* Sc2InGa3N6 in Pm: hybrid DFT (HSE06) mean separation ⟨d⟩ between gallium and its 6 closest neighbors 2.150 Å